Relaxed structures from a DFT study of an O vacancy near the interface of amorphous Hf0.5Zr0.5O2 on amorphous SiO2

They can include metastable forms and reference structures, such as a clean host or a free molecule. Learned potentials proposed many of the starting structures, and made any amorphous part.

A reaction's end (HHf20O149Si35Zr20, charge +1), relaxed in r2SCAN:
225
Lattice="11 0 0 0 11 0 0 0 24.4819" pbc="T T T"
O 7.047 3.739 0.054
Hf 7.995 7.382 0.092
Si 7.992 2.414 0.168
Zr 3.255 10.769 0.258
O 0.733 8.68 0.433
O 1.17 3.314 0.552
O 7.032 1.296 0.921
Hf 4.287 7.593 0.938
O 9.306 2.838 1.06
Zr 10.601 4.707 1.143
O 6.205 8.002 1.196
Hf 10.771 10.288 1.228
O 1.543 0.277 1.301
O 9.038 8.76 1.343
O 8.671 5.907 1.466
Zr 7.281 10.141 1.467
O 3.963 0.883 1.885
O 3.35 9.255 1.946
O 9.095 0.198 1.972
Zr 2.235 2.167 2.072
O 0.616 5.972 2.316
O 4.215 3.356 2.48
O 3.41 6.72 2.534
Hf 5.682 1.958 2.712
O 0.214 9.124 2.934
O 5.844 10.824 2.932
O 0.259 1.724 3.003
O 7.393 3.026 2.965
Hf 9.287 1.962 3.082
O 9.802 4.2 3.212
Hf 7.848 5.008 3.155
Hf 1.672 7.697 3.301
O 7.549 9.15 3.269
O 1.77 3.679 3.44
Zr 9.342 8.266 3.37
Zr 3.706 10.497 3.547
O 5.913 5.474 3.621
Zr 3.881 5.009 3.673
O 2.578 1.089 3.959
O 8.213 0.647 4.335
O 8.32 6.658 4.29
Zr 0.358 5.069 4.374
O 10.93 7.181 4.482
O 2.676 8.846 4.614
O 5.371 1.723 4.66
O 2.171 6.059 4.692
Zr 6.716 10.123 4.855
Hf 1.148 2.083 5
O 10.011 2.421 5.197
O 4.711 10.189 5.246
O 9.244 9.114 5.288
O 3.889 3.929 5.413
O 7.603 4.42 5.401
O 6.174 8.191 5.472
O 0.316 0.239 5.556
Zr 6.5 6.225 5.648
O 4.451 6.346 5.638
O 1.256 3.938 5.884
Zr 9.242 0.419 6.054
O 10.161 5.364 6.075
Hf 4.158 8.401 6.209
Zr 9.822 7.386 6.28
Hf 4.473 2.219 6.375
O 2.45 1.662 6.642
Zr 9.021 3.691 6.571
Hf 2.757 5.209 6.666
O 7.334 10.69 6.71
O 8.04 6.732 7.075
Zr 0.961 10.119 7.051
O 8.411 1.87 7.182
O 0.49 8.083 7.229
O 2.869 9.713 7.397
O 4.891 0.589 7.591
O 5.929 2.914 7.648
O 3.213 7.034 7.601
O 9.943 10.349 7.685
O 5.13 8.765 7.949
O 3.42 3.713 8.027
O 1.226 5.572 8.092
O 0.069 3.014 8.185
O 5.766 5.728 8.171
Zr 6.798 1.013 8.256
O 8.824 4.246 8.537
O 1.055 0.376 8.624
Zr 1.883 2.243 8.586
Hf 1.69 7.46 8.924
Hf 7.733 5.986 8.954
Hf 4.068 10.354 9.025
Hf 5.102 4.001 9.342
Zr 10.849 4.656 9.341
Hf 4.892 7.356 9.364
O 9.676 6.479 9.497
O 3.371 1.25 9.649
O 6.127 10.467 9.639
O 8.476 1.18 9.672
O 6.916 7.617 9.717
Zr 10.223 10.898 9.654
O 3.237 8.539 9.767
O 0.461 8.929 9.777
O 5.983 2.214 10.137
O 3.786 5.802 10.052
O 6.885 4.629 10.278
O 1.412 3.602 10.439
O 9.093 9.418 10.463
O 1.074 6.305 10.574
Hf 7.992 2.901 10.65
Zr 7.147 9.313 10.933
O 0 1.017 11.046
O 9.823 3.754 11.035
Zr 10.301 7.762 10.962
O 4.013 3.645 11.129
O 5.241 8.252 11.437
O 4.049 10.554 11.434
Hf 4.217 1.66 11.512
Hf 2.591 5.087 11.535
Hf 0.276 2.671 12.01
O 8.407 7.511 12.003
Si 4.299 9.244 12.342
O 7.407 10.641 12.393
O 2.405 1.907 12.465
O 7.956 2.234 12.472
O 0.127 7.613 12.726
O 5.511 1.462 12.975
Si 7.057 1.045 13.121
O 2.961 8.662 13.06
O 0.981 4.375 13.154
O 3.4 5.877 13.176
Si 8.104 7.284 13.561
O 5.323 9.565 13.633
Si 1.843 1.388 13.927
O 0.316 1.875 13.857
O 7.827 5.753 14.019
O 1.922 10.805 14.005
Si 10.913 7.555 14.304
Si 6.243 8.413 14.275
Si 2.267 9.305 14.393
O 9.65 4.022 14.508
Si 4.22 5.93 14.548
O 9.307 7.909 14.539
Si 0.217 4.534 14.611
O 5.307 7.164 14.624
O 7.426 0.898 14.703
O 4.962 4.495 14.723
O 0.223 6.12 14.925
O 2.791 2.054 15.034
O 0.915 8.624 14.953
Si 8.368 4.748 15.188
H 8.166 8.815 15.45
O 7.313 9.338 15.503
O 3.328 9.271 15.599
O 7.192 3.782 15.77
Si 7.783 10.982 15.929
O 0.765 3.877 15.982
O 3.422 6.192 15.954
Si 5.588 3.822 16.064
O 9.342 10.965 16.318
O 4.989 2.341 16.372
O 8.895 5.628 16.441
Si 3.429 1.919 16.508
O 0.432 1.419 17
O 3.116 0.452 17.079
Si 3.411 9.879 17.084
O 6.98 0.284 17.265
Si 0.994 2.943 17.274
O 5.093 4.725 17.337
Si 4.215 6.102 17.379
O 2.598 2.906 17.493
O 4.924 9.785 17.548
Si 10.136 0.645 17.583
O 5.346 7.245 17.618
Si 8.912 5.717 18.048
O 2.489 9.004 18.064
Si 6.205 10.318 18.298
O 9.26 1.764 18.373
O 10.21 6.531 18.544
O 0.266 3.438 18.642
O 3.138 6.399 18.553
O 7.634 6.484 18.561
O 8.789 4.266 18.718
O 7.024 8.976 18.68
O 10.416 10.493 18.679
Si 6.434 7.467 18.799
Si 9.766 3.088 19.173
Si 2.622 7.828 19.173
O 5.91 0.174 19.614
O 1.192 7.598 19.807
Si 10.657 7.203 19.944
Si 9.88 10.166 20.185
O 5.864 7.12 20.268
O 3.615 8.378 20.343
O 9.844 8.561 20.313
O 8.395 10.735 20.474
Si 6.993 0.481 20.771
O 7.206 2.067 20.847
O 9.664 2.904 20.787
O 10.445 6.146 21.162
O 10.892 10.896 21.225
Si 4.676 7.568 21.266
Si 8.324 2.856 21.709
O 3.881 6.303 21.878
O 7.746 4.319 22.056
O 6.326 10.985 22.144
O 5.351 8.53 22.395
O 1.02 7.52 22.623
Si 0.414 0.334 22.684
O 0.976 1.873 22.686
Si 10.638 6.605 22.712
O 5.163 4.226 22.793
O 2.559 4.123 22.891
Si 3.841 5.143 23.023
O 1.714 10.284 23.013
O 8.511 2.071 23.134
Si 6.09 9.762 23.139
Si 6.661 4.644 23.226
O 9.393 7.47 23.21
Si 1.926 2.819 23.623
O 6.753 6.187 23.603
Si 1.585 8.671 23.573
O 10.771 5.386 23.784
O 10.401 0.025 23.872
O 7.473 9.366 23.889
O 3.158 8.606 23.979
O 3.045 1.821 24.255
O 3.901 5.9 24.447
O 5.23 10.301 24.421

A reaction's end (HHf20O149Si35Zr20, charge +1), relaxed in r2SCAN:
225
Lattice="11 0 0 0 11 0 0 0 24.4819" pbc="T T T"
O 7.05 3.745 0.047
Hf 8.008 7.376 0.109
Si 7.998 2.423 0.177
Zr 3.266 10.779 0.258
O 0.746 8.692 0.434
O 1.194 3.324 0.544
O 7.04 1.303 0.926
Hf 4.297 7.601 0.943
O 9.31 2.848 1.07
Zr 10.617 4.7 1.158
O 6.217 7.983 1.203
Hf 10.784 10.299 1.235
O 1.56 0.285 1.294
O 9.056 8.764 1.345
O 8.681 5.914 1.49
Zr 7.293 10.141 1.476
O 3.976 0.888 1.885
O 9.101 0.201 1.97
O 3.349 9.255 1.953
Zr 2.249 2.175 2.07
O 0.626 5.976 2.319
O 4.225 3.36 2.485
O 3.421 6.715 2.53
Hf 5.69 1.959 2.718
O 0.225 9.13 2.934
O 5.853 10.82 2.936
O 0.262 1.718 2.989
O 7.4 3.03 2.973
Hf 9.291 1.961 3.086
O 9.813 4.199 3.222
Hf 7.86 5.011 3.182
Hf 1.683 7.7 3.299
O 7.554 9.133 3.265
O 1.767 3.676 3.435
Zr 9.354 8.259 3.365
Zr 3.717 10.499 3.548
O 5.926 5.473 3.641
Zr 3.896 5.013 3.684
O 2.582 1.088 3.951
O 8.211 0.64 4.328
O 8.34 6.659 4.314
Zr 0.367 5.075 4.378
O 10.942 7.187 4.48
O 2.677 8.847 4.618
O 5.365 1.717 4.66
O 2.18 6.058 4.691
Zr 6.724 10.103 4.855
Hf 1.15 2.078 4.99
O 10.014 2.406 5.19
O 4.721 10.175 5.244
O 9.244 9.117 5.276
O 3.885 3.919 5.412
O 7.62 4.417 5.416
O 0.318 0.231 5.537
O 6.178 8.174 5.475
O 4.453 6.332 5.643
Zr 6.503 6.21 5.678
O 1.255 3.932 5.88
Zr 9.244 0.41 6.045
O 10.166 5.367 6.076
Hf 4.158 8.388 6.207
Zr 9.816 7.386 6.273
Hf 4.468 2.209 6.377
O 2.445 1.649 6.631
Zr 9.046 3.676 6.578
Hf 2.754 5.199 6.669
O 7.338 10.676 6.707
Zr 0.968 10.108 7.027
O 8.048 6.738 7.091
O 8.411 1.86 7.176
O 0.486 8.075 7.226
O 2.873 9.705 7.388
O 4.893 0.574 7.582
O 5.925 2.9 7.647
O 3.202 7.026 7.594
O 9.949 10.332 7.665
O 5.13 8.746 7.947
O 3.414 3.697 8.02
O 1.218 5.558 8.093
O 0.058 3.008 8.165
O 5.77 5.713 8.154
Zr 6.798 0.996 8.252
O 8.826 4.237 8.533
O 1.05 0.361 8.604
Zr 1.87 2.228 8.573
Hf 1.678 7.449 8.921
Hf 7.733 5.969 8.959
Hf 4.069 10.339 9.02
Hf 5.099 3.983 9.333
Zr 10.841 4.642 9.347
Hf 4.885 7.34 9.362
O 9.66 6.45 9.548
O 3.366 1.243 9.626
O 6.125 10.451 9.631
Zr 10.218 10.875 9.634
O 8.472 1.169 9.669
O 6.908 7.585 9.733
O 3.227 8.521 9.757
O 0.455 8.915 9.784
O 3.782 5.779 10.035
O 5.975 2.194 10.135
O 6.879 4.606 10.273
O 1.401 3.575 10.427
O 9.078 9.392 10.41
O 1.068 6.285 10.571
Hf 7.981 2.878 10.659
Zr 7.151 9.29 10.93
O 0 0.984 11.029
O 9.817 3.717 11.031
Zr 10.297 7.761 10.986
O 4.003 3.627 11.117
O 5.224 8.239 11.412
O 4.02 10.539 11.394
Hf 4.207 1.645 11.491
Hf 2.573 5.065 11.511
Hf 0.27 2.633 12.003
O 8.416 7.59 12.062
Si 4.29 9.239 12.311
O 2.394 1.878 12.448
O 7.42 10.644 12.357
O 7.937 2.23 12.491
O 0.181 7.642 12.724
O 5.494 1.44 12.96
Si 7.04 1.023 13.105
O 0.959 4.342 13.142
O 3.361 5.867 13.148
O 2.984 8.655 13.082
Si 8.148 7.398 13.643
O 5.322 9.595 13.576
O 0.307 1.81 13.838
Si 1.85 1.378 13.922
O 7.822 5.857 14.072
O 2.028 10.81 14.081
Si 10.956 7.577 14.306
Si 6.214 8.45 14.269
Si 2.337 9.293 14.437
O 9.623 4.069 14.491
Si 4.207 5.941 14.497
O 5.288 7.173 14.524
Si 0.2 4.545 14.594
O 9.384 7.959 14.558
O 7.383 0.812 14.688
O 4.952 4.511 14.689
O 0.257 6.126 14.91
O 2.765 2.125 15.008
O 0.984 8.614 14.977
Si 8.353 4.799 15.189
O 7.181 3.804 15.738
O 3.4 9.233 15.66
O 6.937 9.364 15.671
O 3.442 6.231 15.918
Si 5.579 3.849 16.033
O 0.72 3.855 15.961
Si 7.649 10.973 15.981
O 4.961 2.382 16.354
O 9.191 10.922 16.415
Si 3.404 1.952 16.474
O 8.867 5.636 16.479
H 7.022 8.815 16.482
O 3.129 0.462 17.005
O 0.347 1.397 16.979
Si 3.358 9.889 17.133
Si 0.938 2.916 17.248
O 6.792 0.369 17.271
O 5.098 4.758 17.309
Si 4.278 6.168 17.314
O 2.542 2.881 17.486
O 5.492 7.257 17.464
Si 10.068 0.624 17.609
O 4.779 9.755 17.839
Si 8.908 5.704 18.082
O 2.352 9.059 18.079
O 9.211 1.74 18.423
Si 6.14 10.366 18.353
O 3.269 6.535 18.52
O 7.077 9.027 18.474
O 0.222 3.424 18.614
O 10.234 6.473 18.567
O 8.743 4.249 18.736
O 7.685 6.527 18.663
Si 6.474 7.521 18.736
O 10.41 10.486 18.7
Si 9.738 3.079 19.183
Si 2.608 7.883 19.175
O 5.943 0.123 19.73
O 1.226 7.48 19.814
Si 10.679 7.152 19.961
O 5.815 7.297 20.177
Si 9.91 10.14 20.21
O 9.901 8.534 20.319
O 3.54 8.462 20.382
O 8.415 10.668 20.538
Si 7.05 0.469 20.849
O 9.695 2.923 20.802
O 7.267 2.054 20.852
O 10.447 6.12 21.193
Si 4.65 7.65 21.244
O 10.919 10.893 21.232
Si 8.358 2.869 21.725
O 3.927 6.334 21.839
O 7.76 4.326 22.053
O 6.376 0.041 22.238
O 5.359 8.583 22.374
O 1.029 7.525 22.629
Si 0.437 0.346 22.69
O 1 1.884 22.681
Si 10.647 6.609 22.733
O 5.177 4.247 22.771
O 2.58 4.143 22.874
Si 3.86 5.173 22.991
O 1.733 10.294 23.017
O 8.539 2.086 23.148
Si 6.673 4.655 23.221
O 9.405 7.479 23.222
Si 6.106 9.774 23.172
Si 1.953 2.835 23.613
O 6.772 6.197 23.593
Si 1.598 8.679 23.575
O 10.78 5.394 23.807
O 10.421 0.04 23.876
O 7.487 9.355 23.906
O 3.172 8.617 23.977
O 3.07 1.831 24.243
O 3.913 5.93 24.415
O 5.247 10.281 24.464

A reaction's end (HHf20O149Si35Zr20, charge +1), relaxed in r2SCAN:
225
Lattice="11 0 0 0 11 0 0 0 24.4819" pbc="T T T"
O 7.064 3.75 0.078
Hf 8.025 7.382 0.114
Si 8.012 2.423 0.19
Zr 3.283 10.774 0.255
O 0.761 8.7 0.442
O 1.216 3.323 0.554
O 7.048 1.299 0.929
Hf 4.32 7.604 0.945
O 9.325 2.847 1.083
Zr 10.638 4.694 1.159
O 6.238 7.992 1.221
Hf 10.8 10.306 1.25
O 1.586 0.279 1.303
O 9.068 8.772 1.342
O 8.705 5.925 1.504
Zr 7.299 10.131 1.468
O 3.998 0.878 1.885
O 9.107 0.199 1.976
O 3.356 9.243 1.963
Zr 2.27 2.166 2.071
O 0.649 5.968 2.319
O 4.241 3.351 2.49
O 3.444 6.712 2.535
Hf 5.708 1.95 2.719
O 0.237 9.12 2.94
O 5.868 10.807 2.936
O 0.275 1.702 2.986
O 7.415 3.022 2.981
Hf 9.304 1.952 3.09
O 9.83 4.194 3.228
Hf 7.878 5.003 3.18
Hf 1.7 7.694 3.298
O 7.571 9.124 3.263
O 1.777 3.662 3.439
Zr 9.368 8.244 3.356
Zr 3.732 10.49 3.548
O 5.944 5.467 3.64
Zr 3.916 5.008 3.684
O 2.599 1.079 3.951
O 8.22 0.63 4.335
O 8.352 6.648 4.324
Zr 0.385 5.067 4.379
O 10.956 7.173 4.478
O 2.68 8.84 4.631
O 5.38 1.698 4.662
O 2.2 6.047 4.693
Zr 6.74 10.089 4.851
Hf 1.163 2.067 4.985
O 10.027 2.391 5.189
O 4.735 10.158 5.243
O 9.258 9.104 5.269
O 3.904 3.904 5.412
O 7.631 4.404 5.416
O 0.329 0.218 5.527
O 6.194 8.162 5.479
O 4.472 6.317 5.646
Zr 6.522 6.199 5.677
O 1.271 3.92 5.881
Zr 9.259 0.394 6.043
O 10.179 5.353 6.077
Hf 4.174 8.373 6.207
Zr 9.821 7.372 6.266
Hf 4.481 2.192 6.375
O 2.459 1.631 6.624
Zr 9.058 3.66 6.572
Hf 2.771 5.179 6.669
O 7.353 10.655 6.709
Zr 0.986 10.078 6.999
O 8.06 6.727 7.101
O 8.426 1.841 7.179
O 0.499 8.05 7.221
O 2.888 9.684 7.389
O 4.904 0.553 7.587
O 5.94 2.879 7.646
O 3.211 7.01 7.59
O 9.963 10.293 7.654
O 3.427 3.672 8.018
O 5.144 8.726 7.955
O 1.232 5.538 8.097
Zr 6.811 0.97 8.246
O 0.066 2.986 8.152
O 5.782 5.697 8.167
O 8.838 4.226 8.522
O 1.06 0.329 8.577
Zr 1.875 2.197 8.565
Hf 1.686 7.428 8.914
Hf 7.744 5.95 8.968
Hf 4.074 10.318 9.021
Hf 5.113 3.959 9.328
Zr 10.844 4.619 9.333
Hf 4.899 7.321 9.368
O 3.369 1.215 9.627
O 9.665 6.424 9.57
O 6.136 10.43 9.648
Zr 10.233 10.826 9.619
O 8.479 1.123 9.668
O 6.928 7.565 9.762
O 3.232 8.498 9.759
O 0.45 8.89 9.78
O 3.786 5.758 10.025
O 5.982 2.167 10.13
O 6.896 4.575 10.276
O 1.415 3.555 10.404
O 9.082 9.373 10.455
O 1.076 6.268 10.575
Hf 7.99 2.835 10.655
O 0.037 0.959 10.983
O 9.827 3.678 11.011
Zr 10.311 7.74 11.001
Zr 7.147 9.282 10.953
O 4.019 3.604 11.113
O 5.223 8.204 11.408
O 4.028 10.507 11.398
Hf 4.226 1.617 11.488
Hf 2.571 5.033 11.482
Hf 0.283 2.597 11.973
O 8.45 7.544 12.123
Si 4.278 9.193 12.303
O 2.405 1.87 12.43
O 7.399 10.586 12.448
O 7.95 2.18 12.475
O 0.219 7.708 12.727
O 5.505 1.42 12.962
O 0.974 4.329 13.092
O 3.374 5.888 13.115
O 2.973 8.624 13.087
Si 7.052 1.007 13.162
O 5.266 9.524 13.59
Si 8.201 7.488 13.709
O 0.315 1.795 13.813
Si 1.865 1.384 13.909
O 2.071 10.819 14.072
O 9.584 4.174 14.338
O 7.715 5.971 14.265
Si 0.03 7.592 14.311
Si 6.335 8.645 14.385
Si 2.377 9.306 14.447
Si 0.192 4.555 14.528
Si 4.142 5.908 14.491
H 6.298 6.425 14.465
O 5.479 7.044 14.532
O 9.464 7.94 14.614
O 7.4 0.911 14.742
O 4.926 4.511 14.699
O 0.351 6.124 14.857
O 2.77 2.168 14.98
O 1.036 8.625 15.011
Si 8.378 4.794 15.232
O 6.928 9.469 15.641
O 3.458 9.251 15.652
O 7.155 3.862 15.779
O 0.644 3.825 15.891
O 3.402 6.309 15.867
Si 7.622 10.932 15.985
Si 5.547 3.87 16.073
O 4.918 2.416 16.402
O 9.187 10.942 16.403
Si 3.353 1.977 16.472
O 9.091 5.453 16.51
O 3.031 0.483 16.953
O 0.304 1.427 17.001
Si 3.369 9.927 17.123
Si 0.872 2.949 17.224
O 6.853 0.404 17.319
O 5.039 4.837 17.289
Si 4.165 6.215 17.322
O 2.48 2.927 17.455
O 5.261 7.388 17.536
Si 9.999 0.67 17.608
O 4.764 9.91 17.852
O 2.371 9.056 18.042
Si 8.887 5.742 18.082
O 7.547 6.561 18.262
O 9.157 1.834 18.389
Si 6.153 10.426 18.385
O 3.069 6.468 18.476
O 0.15 3.52 18.565
O 10.13 6.604 18.612
Si 6.402 7.558 18.689
O 6.994 9.065 18.672
O 10.338 10.562 18.735
O 8.691 4.364 18.889
Si 2.568 7.883 19.149
Si 9.691 3.144 19.19
O 5.92 0.243 19.735
O 1.168 7.626 19.831
Si 10.63 7.25 19.998
O 5.864 7.136 20.158
Si 9.864 10.213 20.247
O 3.604 8.386 20.301
O 9.834 8.607 20.39
O 8.393 10.777 20.598
O 9.695 2.916 20.805
Si 7.004 0.547 20.876
O 7.221 2.133 20.919
O 10.45 6.165 21.195
Si 4.702 7.59 21.197
O 10.919 10.927 21.251
Si 8.374 2.896 21.752
O 3.942 6.319 21.845
O 7.82 4.366 22.111
O 6.335 0.066 22.256
O 5.391 8.573 22.306
O 1.057 7.513 22.648
Si 0.449 0.357 22.704
O 1.02 1.892 22.695
Si 10.67 6.606 22.744
O 5.207 4.245 22.786
O 2.606 4.139 22.886
Si 3.887 5.168 23.002
O 1.744 10.295 23.023
Si 6.109 9.76 23.145
O 8.561 2.095 23.166
Si 6.696 4.664 23.25
O 9.434 7.475 23.25
Si 1.976 2.837 23.623
O 6.767 6.207 23.627
Si 1.613 8.68 23.584
O 10.8 5.378 23.803
O 10.441 0.055 23.898
O 7.492 9.346 23.886
O 3.189 8.616 23.98
O 3.09 1.83 24.255
O 3.934 5.928 24.424
O 5.252 10.235 24.459

A reaction's end (HHf20O149Si35Zr20, charge +1), relaxed in r2SCAN:
225
Lattice="11 0 0 0 11 0 0 0 24.4819" pbc="T T T"
O 5.25 10.17 0.016
O 7.062 3.749 0.073
Hf 8.042 7.369 0.13
Si 8.012 2.425 0.197
Zr 3.285 10.78 0.254
O 0.752 8.708 0.426
O 1.232 3.317 0.555
O 7.047 1.297 0.93
Hf 4.335 7.619 0.947
O 9.327 2.848 1.089
Zr 10.651 4.691 1.165
O 6.259 7.971 1.246
Hf 10.804 10.313 1.249
O 1.593 0.282 1.289
O 9.076 8.771 1.349
O 8.723 5.908 1.51
Zr 7.304 10.12 1.479
O 4.008 0.875 1.883
O 9.108 0.197 1.975
O 3.344 9.237 1.973
Zr 2.278 2.163 2.076
O 0.666 5.966 2.318
O 4.252 3.352 2.497
O 3.468 6.712 2.53
Hf 5.718 1.95 2.723
O 0.256 9.125 2.932
O 5.878 10.805 2.941
O 0.282 1.684 2.982
O 7.424 3.023 2.988
Hf 9.315 1.95 3.096
O 9.849 4.188 3.235
Hf 7.899 5.002 3.203
Hf 1.724 7.699 3.292
O 7.587 9.129 3.276
O 1.773 3.647 3.443
Zr 9.389 8.254 3.368
Zr 3.745 10.487 3.553
Zr 3.948 5.016 3.692
O 5.967 5.47 3.658
O 2.607 1.072 3.948
O 8.235 0.631 4.343
O 8.379 6.655 4.334
Zr 0.406 5.073 4.38
O 10.982 7.182 4.478
O 2.699 8.836 4.633
O 5.392 1.698 4.665
O 2.224 6.046 4.685
Zr 6.752 10.093 4.862
Hf 1.178 2.068 4.988
O 10.048 2.385 5.192
O 4.748 10.155 5.246
O 9.287 9.112 5.275
O 3.917 3.905 5.411
O 7.663 4.411 5.429
O 0.349 0.216 5.541
O 6.212 8.161 5.484
Zr 6.547 6.203 5.704
O 4.495 6.314 5.658
O 1.286 3.924 5.885
Zr 9.278 0.392 6.052
O 10.203 5.362 6.076
Hf 4.187 8.368 6.21
Zr 9.846 7.376 6.273
Hf 4.503 2.2 6.383
O 2.48 1.639 6.622
Zr 9.096 3.659 6.587
Hf 2.784 5.185 6.672
O 7.377 10.655 6.716
Zr 1 10.079 7.017
O 8.087 6.745 7.12
O 8.45 1.842 7.192
O 0.518 8.05 7.235
O 2.907 9.692 7.387
O 4.942 0.552 7.576
O 3.213 7.018 7.586
O 5.959 2.886 7.656
O 9.973 10.288 7.667
O 3.446 3.691 8.013
O 5.162 8.722 7.954
O 0.07 3.002 8.141
O 1.248 5.538 8.12
O 5.81 5.71 8.17
Zr 6.839 0.969 8.261
O 8.866 4.25 8.517
O 1.068 0.341 8.584
Zr 1.883 2.211 8.552
Hf 1.704 7.428 8.935
Hf 7.778 5.959 8.989
Hf 4.101 10.327 9.005
Hf 5.134 3.972 9.322
Zr 10.856 4.622 9.348
Hf 4.928 7.329 9.379
O 3.398 1.251 9.574
O 9.692 6.426 9.607
O 6.167 10.416 9.65
Zr 10.244 10.809 9.636
O 8.492 1.126 9.695
O 6.947 7.559 9.795
O 3.257 8.498 9.763
O 0.471 8.886 9.797
O 3.808 5.771 10.033
O 5.991 2.167 10.136
O 6.918 4.568 10.273
O 1.422 3.551 10.411
O 9.117 9.362 10.511
O 1.098 6.276 10.612
Hf 7.983 2.824 10.702
O 0.048 0.943 10.992
O 9.828 3.658 11.017
Zr 7.174 9.279 10.992
O 4.025 3.615 11.106
Zr 10.351 7.732 11.059
O 3.982 10.534 11.305
Hf 4.231 1.638 11.45
O 5.249 8.25 11.422
Hf 2.598 5.045 11.507
Hf 0.291 2.588 11.966
O 8.543 7.487 12.175
Si 4.266 9.252 12.231
O 2.409 1.82 12.406
O 7.359 10.647 12.401
O 7.918 2.209 12.537
O 0.294 7.774 12.787
O 5.461 1.463 12.96
O 2.967 8.626 13.013
O 0.986 4.293 13.104
O 3.392 5.877 13.129
Si 6.997 1.022 13.172
O 5.135 9.742 13.545
O 0.321 1.729 13.793
Si 8.263 7.439 13.769
Si 1.876 1.367 13.888
H 7.229 8.441 13.916
O 2.139 10.807 14.158
O 9.596 4.156 14.346
O 7.762 5.995 14.323
Si 0.087 7.574 14.361
Si 2.41 9.275 14.378
Si 0.198 4.526 14.537
Si 4.216 5.989 14.489
O 5.224 7.303 14.543
O 5.015 4.596 14.696
O 9.534 7.938 14.674
O 7.284 0.852 14.761
O 2.76 2.192 14.942
O 0.395 6.092 14.87
Si 5.343 8.869 14.871
O 1.184 8.549 15.086
Si 8.385 4.801 15.234
O 3.72 9.213 15.584
O 7.187 3.832 15.798
O 6.527 9.504 15.761
O 0.646 3.763 15.886
O 3.379 6.231 15.881
Si 7.424 10.903 16.028
Si 5.578 3.9 16.053
Si 3.348 1.969 16.421
O 4.893 2.451 16.364
O 9.128 5.402 16.534
O 8.993 10.841 16.458
O 3.07 0.41 16.789
O 0.179 1.349 16.954
Si 3.401 9.903 17.148
Si 0.808 2.851 17.2
O 5.069 4.823 17.312
Si 4.145 6.162 17.319
O 6.712 0.445 17.374
O 2.415 2.777 17.466
O 5.191 7.405 17.525
Si 9.871 0.617 17.6
O 2.371 8.937 17.892
O 4.688 9.921 18.028
Si 8.851 5.724 18.082
O 7.497 6.545 18.201
O 9.062 1.806 18.381
O 0.096 3.441 18.536
O 3.053 6.395 18.49
Si 6.12 10.435 18.474
O 10.062 6.613 18.639
Si 6.371 7.551 18.656
O 6.969 9.063 18.652
O 10.26 10.541 18.744
O 8.655 4.356 18.91
Si 2.547 7.827 19.104
Si 9.634 3.109 19.175
O 5.903 0.211 19.84
O 1.127 7.655 19.765
Si 10.602 7.252 20.008
O 5.841 7.141 20.13
O 3.569 8.37 20.25
Si 9.841 10.21 20.278
O 9.818 8.606 20.435
O 8.376 10.77 20.663
O 9.676 2.885 20.79
Si 6.998 0.552 20.959
O 7.201 2.139 20.954
O 10.472 6.16 21.2
Si 4.679 7.602 21.168
O 10.921 10.938 21.244
Si 8.375 2.9 21.763
O 3.931 6.335 21.834
O 7.836 4.376 22.117
O 6.333 0.096 22.347
O 5.372 8.608 22.259
O 1.069 7.52 22.635
Si 0.454 0.366 22.701
O 1.029 1.9 22.69
O 5.215 4.266 22.77
Si 10.69 6.602 22.751
O 2.618 4.147 22.889
Si 3.893 5.184 22.996
O 1.748 10.302 23.011
O 8.571 2.099 23.173
Si 6.702 4.673 23.25
Si 6.102 9.741 23.165
O 9.449 7.461 23.261
Si 1.99 2.839 23.621
O 6.774 6.216 23.625
Si 1.615 8.688 23.576
O 10.83 5.374 23.808
O 10.446 0.064 23.895
O 7.489 9.316 23.884
O 3.188 8.625 23.979
O 3.108 1.826 24.238
O 3.949 5.949 24.415
